* bare Ge(100), with buckled dimers (p(2×2)), S atom (bonded to 2 H, and to Ge of the surface) of intact adsorbed H2S, coverage 0.78 per nm²: r2SCAN+rVV10 d_min(S–H) 1.35 angstrom, longest S–H bond 1.36 angstrom, r(S_ads–Ge_surf) 2.54 angstrom, Δz above the uppermost heavy atom of the adsorbate-free surface 1.6 angstrom